Calculated properties

compound & method & net change in energy since the start [eV] \\
\hline
Si: silicon with 2 Na and 1 H added, and 1 Si removed, in charge state −1, structure 91fd56 & r2SCAN & -0.86 \\
HfO2: monoclinic HfO2 with 1 Si and 2 H added, and 1 Hf and 1 O removed, in charge state −2, structure 7ef6f2 & r2SCAN & -3.25 \\